BaAu2Ga6 (P4/mmm) was studied in DFT (r2SCAN), where its ratio of absorption cross-section to particle volume for a small sphere suspended in water at wavelengths of 400 to 700 nm equals 8.6 μm²/μm³ and its ratio of absorption cross-section to particle volume for a small sphere suspended in water at wavelengths of 700 to 1350 nm equals 1.8 μm²/μm³.
SrCa5Au6 (Cmmm) was studied in DFT (r2SCAN), where its ratio of absorption cross-section to particle volume for a small sphere suspended in water at wavelengths of 400 to 700 nm equals 38 μm²/μm³ and its ratio of absorption cross-section to particle volume for a small sphere suspended in water at wavelengths of 700 to 1350 nm equals 5.8 μm²/μm³.
YMg2Ir (Cmcm) was studied in DFT (r2SCAN), where its ratio of absorption cross-section to particle volume for a small sphere suspended in water at wavelengths of 400 to 700 nm equals 18 μm²/μm³ and its ratio of absorption cross-section to particle volume for a small sphere suspended in water at wavelengths of 700 to 1350 nm equals 7.1 μm²/μm³.
Within DFT (r2SCAN), MgIr3B2 (P6/mmm) is found to have a ratio of absorption cross-section to particle volume for a small sphere suspended in water at wavelengths of 400 to 700 nm of 12 μm²/μm³ and a ratio of absorption cross-section to particle volume for a small sphere suspended in water at wavelengths of 700 to 1350 nm of 8.5 μm²/μm³.
NbSe3 (Cmcm) was studied in r²SCAN+rVV10, where its ratio of absorption cross-section to particle volume for a small sphere suspended in water at wavelengths of 400 to 700 nm equals 11 μm²/μm³ and its ratio of absorption cross-section to particle volume for a small sphere suspended in water at wavelengths of 700 to 1350 nm equals 5.4 μm²/μm³.
PdPt2Ga6 (P-3m1) was studied in DFT (r2SCAN), where its ratio of absorption cross-section to particle volume for a small sphere suspended in water at wavelengths of 400 to 700 nm equals 28 μm²/μm³ and its ratio of absorption cross-section to particle volume for a small sphere suspended in water at wavelengths of 700 to 1350 nm equals 1.7 μm²/μm³.
Within DFT (r2SCAN), Pd8Se (P-62m) is found to have a ratio of absorption cross-section to particle volume for a small sphere suspended in water at wavelengths of 400 to 700 nm of 16 μm²/μm³ and a ratio of absorption cross-section to particle volume for a small sphere suspended in water at wavelengths of 700 to 1350 nm of 2.9 μm²/μm³.
Within DFT (r2SCAN), PdAgAl2 (Fm-3m) is found to have a ratio of absorption cross-section to particle volume for a small sphere suspended in water at wavelengths of 400 to 700 nm of 16 μm²/μm³ and a ratio of absorption cross-section to particle volume for a small sphere suspended in water at wavelengths of 700 to 1350 nm of 8.2 μm²/μm³.
Within DFT (r2SCAN), LaYRhPt (Amm2) is found to have a ratio of absorption cross-section to particle volume for a small sphere suspended in water at wavelengths of 400 to 700 nm of 15 μm²/μm³ and a ratio of absorption cross-section to particle volume for a small sphere suspended in water at wavelengths of 700 to 1350 nm of 5.1 μm²/μm³.
Mg8NiCu2 (C2/m) was studied in DFT (r2SCAN), where its ratio of absorption cross-section to particle volume for a small sphere suspended in water at wavelengths of 400 to 700 nm equals 11 μm²/μm³ and its ratio of absorption cross-section to particle volume for a small sphere suspended in water at wavelengths of 700 to 1350 nm equals 3.3 μm²/μm³.
LaMg2Pt (Cmcm) was studied in DFT (r2SCAN), where its ratio of absorption cross-section to particle volume for a small sphere suspended in water at wavelengths of 400 to 700 nm equals 20 μm²/μm³ and its ratio of absorption cross-section to particle volume for a small sphere suspended in water at wavelengths of 700 to 1350 nm equals 5.8 μm²/μm³.
IrPt4Cu3 (I4/mmm) was studied in DFT (r2SCAN), where its ratio of absorption cross-section to particle volume for a small sphere suspended in water at wavelengths of 400 to 700 nm equals 11 μm²/μm³ and its ratio of absorption cross-section to particle volume for a small sphere suspended in water at wavelengths of 700 to 1350 nm equals 2.2 μm²/μm³.